{"compound": "BN", "space_group": "F-43m", "system": "(110) surface, 6.4 Å film", "method": "DFT (PBEsol)", "nearest-neighbor distance averaged over all atoms [Å]": 1.506, "extent of the slab's atomic coordinates along the surface normal [Å]": 5.105, "shortest interatomic contact [Å]": 1.454}
{"compound": "Cd3F2Br4", "space_group": "I4/mmm", "system": "(100) surface plane, 8.1 Å thick film", "method": "DFT (PBE)", "nearest-neighbor distance averaged over all atoms [Å]": 2.458, "extent of the slab's atomic coordinates along the surface normal [Å]": 8.372, "shortest interatomic contact [Å]": 2.130}
{"compound": "CoRh", "space_group": "P-6m2", "system": "(11-20) surface plane, 8.0 Å thick film", "method": "DFT (PBE)", "nearest-neighbor distance averaged over all atoms [Å]": 2.491, "extent of the slab's atomic coordinates along the surface normal [Å]": 6.677, "shortest interatomic contact [Å]": 2.422}
{"compound": "Co", "system": "(111) film, ~8 Å thick, outermost Co replaced by Ag", "method": "DFT (PBEsol)", "nearest-neighbor distance averaged over all atoms [Å]": 2.408, "out-of-plane distance between the outermost atoms [Å]": 6.718, "distance from a substituent to the closest unsubstituted atom of the slab [Å]": 2.796}
{"compound": "ordered Mo0.5W0.5Si2", "space_group": "P4/nmm", "system": "(100) surface plane, 6.4 Å thick film", "method": "DFT (PBE)", "nearest-neighbor distance averaged over all atoms [Å]": 2.548, "extent of the slab's atomic coordinates along the surface normal [Å]": 4.779, "shortest interatomic contact [Å]": 2.527}
{"compound": "Ti4CrFe2Ni", "space_group": "R3m", "system": "(11-20) surface, 10.6 Å film", "method": "DFT (PBE)", "remark": "doubtful", "nearest-neighbor distance averaged over all atoms [Å]": 2.493, "extent of the slab's atomic coordinates along the surface normal [Å]": 8.514, "shortest interatomic contact [Å]": 2.368}
{"compound": "LiAg2", "space_group": "P-3m1", "system": "(0001) surface, 13.7 Å film", "method": "DFT (PBE)", "nearest-neighbor distance averaged over all atoms [Å]": 2.751, "extent of the slab's atomic coordinates along the surface normal [Å]": 11.17, "shortest interatomic contact [Å]": 2.746}
{"compound": "Sn3SeTe2", "space_group": "P-3m1", "system": "(10-10) surface plane, 7.6 Å thick film", "method": "DFT (PBEsol)", "nearest-neighbor distance averaged over all atoms [Å]": 2.875, "extent of the slab's atomic coordinates along the surface normal [Å]": 7.113, "shortest interatomic contact [Å]": 2.774}
{"compound": "RuSrBaO4", "space_group": "I4mm", "system": "(100) surface plane, 9.7 Å thick film", "method": "DFT (PBEsol)", "nearest-neighbor distance averaged over all atoms [Å]": 2.150, "extent of the slab's atomic coordinates along the surface normal [Å]": 8.063, "shortest interatomic contact [Å]": 1.887}
{"compound": "Ge5Si2C", "space_group": "P3m1", "system": "(11-20) surface plane, 5.6 Å thick film", "method": "DFT-LDA", "nearest-neighbor distance averaged over all atoms [Å]": 2.206, "extent of the slab's atomic coordinates along the surface normal [Å]": 4.721, "shortest interatomic contact [Å]": 1.521}
{"compound": "rock-salt ZrN", "space_group": "Fm-3m", "system": "(001) surface, 6.9 Å film", "method": "DFT (PBE)", "nearest-neighbor distance averaged over all atoms [Å]": 2.234, "extent of the slab's atomic coordinates along the surface normal [Å]": 4.761, "shortest interatomic contact [Å]": 2.163}
{"compound": "IrPtO4", "space_group": "Cmmm", "system": "(010) surface, 12.9 Å film", "method": "DFT (PBE)", "nearest-neighbor distance averaged over all atoms [Å]": 1.984, "extent of the slab's atomic coordinates along the surface normal [Å]": 12.20, "shortest interatomic contact [Å]": 1.937}
{"compound": "ordered In0.6Ga0.2Al0.2P", "space_group": "R3m", "system": "(11-20) surface plane, 6.1 Å thick film", "method": "DFT (r2SCAN)", "nearest-neighbor distance averaged over all atoms [Å]": 2.412, "extent of the slab's atomic coordinates along the surface normal [Å]": 4.661, "shortest interatomic contact [Å]": 2.312}
{"compound": "Al2CuIr", "space_group": "P63mc", "system": "(10-10) surface plane, 3.6 Å thick film", "method": "DFT (PBEsol)", "nearest-neighbor distance averaged over all atoms [Å]": 2.417, "extent of the slab's atomic coordinates along the surface normal [Å]": 2.579, "shortest interatomic contact [Å]": 2.376}
{"compound": "Li3Mg2", "space_group": "C2/m", "system": "(100) surface, 21.6 Å film", "method": "DFT (PBE)", "nearest-neighbor distance averaged over all atoms [Å]": 2.921, "extent of the slab's atomic coordinates along the surface normal [Å]": 19.27, "shortest interatomic contact [Å]": 2.888}
{"compound": "CuPt-ordered InGaSb2", "space_group": "R3m", "system": "(11-20) surface, 6.7 Å film", "method": "DFT (PBEsol)", "nearest-neighbor distance averaged over all atoms [Å]": 2.692, "extent of the slab's atomic coordinates along the surface normal [Å]": 5.161, "shortest interatomic contact [Å]": 2.635}
{"compound": "HfWSe4", "space_group": "Cm", "system": "sheet, 2-layer slab", "method": "r2SCAN+D3(BJ)", "nearest-neighbor distance averaged over all atoms [Å]": 2.572, "out-of-plane distance between the outermost atoms [Å]": 9.924, "average interlayer spacing [Å]": 6.463}
{"compound": "ordered WS1.5Se0.5", "space_group": "Cm", "system": "sheet, 1-layer-thick film", "method": "PBE+D3(BJ)", "nearest-neighbor distance averaged over all atoms [Å]": 2.429, "out-of-plane distance between the outermost atoms [Å]": 3.312, "lattice constant a [Å]": 3.190, "length of lattice vector b [Å]": 5.520}
{"compound": "C40 NbSi2", "space_group": "P6422", "system": "(0001) surface plane, 8.8 Å thick film", "method": "DFT (PBEsol)", "nearest-neighbor distance averaged over all atoms [Å]": 2.563, "extent of the slab's atomic coordinates along the surface normal [Å]": 6.600, "shortest interatomic contact [Å]": 2.540}
{"compound": "Sn2Ag", "space_group": "Fm-3m", "system": "(111) surface plane, 11.8 Å thick film", "method": "DFT (PBE)", "nearest-neighbor distance averaged over all atoms [Å]": 2.902, "extent of the slab's atomic coordinates along the surface normal [Å]": 9.551, "shortest interatomic contact [Å]": 2.886}
{"compound": "Ta2ZrC3", "space_group": "P-3m1", "system": "(10-10) surface plane, 11.0 Å thick film", "method": "DFT (PBEsol)", "nearest-neighbor distance averaged over all atoms [Å]": 2.116, "extent of the slab's atomic coordinates along the surface normal [Å]": 9.783, "shortest interatomic contact [Å]": 1.999}
{"compound": "MoHfN2", "space_group": "P-6m2", "system": "(11-20) surface plane, 3.6 Å thick film", "method": "DFT (PBEsol)", "nearest-neighbor distance averaged over all atoms [Å]": 2.032, "extent of the slab's atomic coordinates along the surface normal [Å]": 2.409, "shortest interatomic contact [Å]": 2.009}
{"compound": "TaB", "space_group": "Fm-3m", "system": "(001) surface plane, 18.4 Å thick film", "method": "DFT (PBE)", "nearest-neighbor distance averaged over all atoms [Å]": 2.273, "extent of the slab's atomic coordinates along the surface normal [Å]": 16.37, "shortest interatomic contact [Å]": 2.212}
{"compound": "PtCuSn2", "space_group": "Pnnm", "system": "(010) surface, 10.5 Å film", "method": "DFT (PBEsol)", "nearest-neighbor distance averaged over all atoms [Å]": 2.635, "extent of the slab's atomic coordinates along the surface normal [Å]": 9.172, "shortest interatomic contact [Å]": 2.606}
{"compound": "ordered W0.75Mo0.25Si2", "space_group": "Cmmm", "system": "(010) surface plane, 11.8 Å thick film", "method": "DFT (PBE)", "nearest-neighbor distance averaged over all atoms [Å]": 2.571, "extent of the slab's atomic coordinates along the surface normal [Å]": 10.34, "shortest interatomic contact [Å]": 2.525}
{"compound": "ZrTa2Ga9", "space_group": "C2/m", "system": "(100) surface, 20.7 Å film", "method": "DFT (PBEsol)", "nearest-neighbor distance averaged over all atoms [Å]": 2.658, "extent of the slab's atomic coordinates along the surface normal [Å]": 18.98, "shortest interatomic contact [Å]": 2.527}
{"compound": "TiSiC2", "space_group": "P3m1", "system": "(11-20) surface plane, 8.1 Å thick film", "method": "DFT (PBEsol)", "nearest-neighbor distance averaged over all atoms [Å]": 1.877, "extent of the slab's atomic coordinates along the surface normal [Å]": 6.798, "shortest interatomic contact [Å]": 1.792}
{"compound": "silver subfluoride (Ag2F)", "space_group": "P-3m1", "system": "(11-20) surface, 6.1 Å film", "method": "DFT (PBE)", "nearest-neighbor distance averaged over all atoms [Å]": 2.452, "extent of the slab's atomic coordinates along the surface normal [Å]": 4.574, "shortest interatomic contact [Å]": 2.445}
{"compound": "MgAl", "space_group": "Fd-3m", "system": "(001) surface, 4.2 Å film", "method": "DFT (PBEsol)", "nearest-neighbor distance averaged over all atoms [Å]": 2.748, "extent of the slab's atomic coordinates along the surface normal [Å]": 2.451, "shortest interatomic contact [Å]": 2.667}
{"compound": "half-Heusler BiNiY", "space_group": "F-43m", "system": "(110) surface plane, 11.3 Å thick film", "method": "DFT (PBEsol)", "nearest-neighbor distance averaged over all atoms [Å]": 2.678, "extent of the slab's atomic coordinates along the surface normal [Å]": 9.379, "shortest interatomic contact [Å]": 2.550}
{"compound": "delafossite PdCoO2", "space_group": "R-3m", "system": "(11-20) surface, 7.2 Å film", "method": "DFT (PBE)", "nearest-neighbor distance averaged over all atoms [Å]": 1.903, "extent of the slab's atomic coordinates along the surface normal [Å]": 5.686, "shortest interatomic contact [Å]": 1.848}
{"compound": "TiNiSi2", "space_group": "Pmn21", "system": "(100) surface, 5.7 Å film", "method": "DFT (PBE)", "nearest-neighbor distance averaged over all atoms [Å]": 2.417, "extent of the slab's atomic coordinates along the surface normal [Å]": 4.099, "shortest interatomic contact [Å]": 2.312}